Simulation summary

According to r²SCAN, Ba2SnAl (Cm, No. 8) has a volume of 44 Å³/atom.

At the MACE-MPA-0 (machine-learned potential) level, Cs2Ga2As2O (C2/m) shows a volume of 28 Å³/atom.

At the r²SCAN level, Ca6AgGa5 (Cmmm, No. 65) shows a volume of 24 Å³/atom.

At the r²SCAN level, BaSr2O3 (Immm, No. 71) shows a volume of 19 Å³/atom.

According to PBEsol, La2InGaO6 (P21/c, No. 14) has a volume of 13 Å³/atom.

According to PBEsol, Pd3Se4 (C2/m) has a volume of 19 Å³/atom.

According to PBEsol, SnBi4S7 (Cm, No. 8) has a volume of 25 Å³/atom.

At the MACE-MPA-0 (machine-learned potential) level, AuAgIn (P4/nmm, No. 129) shows a volume of 20 Å³/atom.